First-principles data

compound, space group, case, theory, remark, result
ScCd4, I4/m, -2% uniaxial strain along [001], AM05, -, DOS at EF 0.549 states/eV per atom
MgCoO2, "R-3m, No. 166", -, vdW-DF2, -, DOS at EF 0.724 states/eV per atom; average Fermi velocity 1.188 10⁵ m/s; spin polarization ratio near the Fermi energy -100 %; maximum site-projected spin moment 2.568 μ_B
CSi2, C2/m, -, PBE, -, DOS at EF 0.195 states/eV per atom
HfTaC2, "R-3m, No. 166", -, LDA, -, DOS at EF 0.284 states/eV per atom; average Fermi velocity 7.956 10⁵ m/s
MnPtPd2Fe4, "Pmmm, No. 47", -, PBE, -, DOS at EF 0.834 states/eV per atom; spin polarization ratio near the Fermi energy -56.35 %; maximum site-projected spin moment 3.492 μ_B
1T-CrTe2, P-3m1, -, r²SCAN+rVV10, -, DOS at EF 0.452 states/eV per atom; average Fermi velocity 6.036 10⁵ m/s; spin polarization ratio near the Fermi energy 26.67 %; maximum site-projected spin moment 3.107 μ_B
Nb2GeC, "P3m1, No. 156", -, PBE, -, DOS at EF 0.748 states/eV per atom; average Fermi velocity 2.528 10⁵ m/s
ZnFeO2, P4/mmm, -, r²SCAN, -, DOS at EF 0.597 states/eV per atom; average Fermi velocity 2.130 10⁵ m/s; spin polarization ratio near the Fermi energy -97.83 %; maximum site-projected spin moment 3.498 μ_B
γ′-Fe4C, Pm-3m, -, LDA, -, DOS at EF 1.188 states/eV per atom; spin polarization ratio near the Fermi energy -81.02 %; maximum site-projected spin moment 3.036 μ_B
Zn2SbI, "P-6m2, No. 187", under 0.5 GPa, PBEsol+SOC, -, DOS at EF 0.318 states/eV per atom; average Fermi velocity 6.898 10⁵ m/s
Pt, "Fm-3m, No. 225", "(111) biaxial strain, ε = -1.2%", PBE, -, DOS at EF 1.803 states/eV per atom; average Fermi velocity 4.360 10⁵ m/s
HfTiN2, "Pmmn, No. 59", under 1.5 GPa, PBE, -, DOS at EF 0.298 states/eV per atom
β-Ti, -, -, r²SCAN, -, DOS at EF 2.137 states/eV per atom; average Fermi velocity 3.005 10⁵ m/s
BiVSe4, "P-6m2, No. 187", -, PBE+D3(BJ), -, DOS at EF 0.453 states/eV per atom; spin polarization ratio near the Fermi energy 7.44 %; maximum site-projected spin moment 1.008 μ_B
HfZrN, Cmmm, at 4 GPa, rev-vdW-DF2, -, DOS at EF 0.472 states/eV per atom
Ga2NSb, "P3m1, No. 156", -, WC, doubtful, DOS at EF 0.379 states/eV per atom
SrSc2NbO6, "R32, No. 155", -, PBE, -, DOS at EF 0.581 states/eV per atom
WReO6, "P4/mmm, No. 123", same cell size and shape as WMoO6, PBE, -, DOS at EF 0.165 states/eV per atom
VFe2, "P-3m1, No. 164", -, PBE, -, DOS at EF 1.342 states/eV per atom; average Fermi velocity 2.717 10⁵ m/s; spin polarization ratio near the Fermi energy 12.41 %; maximum site-projected spin moment 0.996 μ_B
Ta2NbSi6, "C222, No. 21", under 5 GPa, PBEsol, -, DOS at EF 0.353 states/eV per atom
rock-salt HfC, "Fm-3m, No. 225", -, PBE, -, DOS at EF 0.139 states/eV per atom
1T-ZrTe2, "P-3m1, No. 164", -, LDA, -, DOS at EF 0.356 states/eV per atom; average Fermi velocity 5.489 10⁵ m/s; G_VRH 24.72 GPa; E_VRH 60.08 GPa; single-crystal elastic constant C11 83.29 GPa; single-crystal elastic constant C12 18.60 GPa
Zn2HgSn, "Cm, No. 8", -, vdW-DF2, -, DOS at EF 0.322 states/eV per atom
Sr2ZrRuO6, "P4/mmm, No. 123", -, PBEsol, not the ground state, DOS at EF 0.409 states/eV per atom; spin polarization ratio near the Fermi energy 12.55 %; maximum site-projected spin moment 0.511 μ_B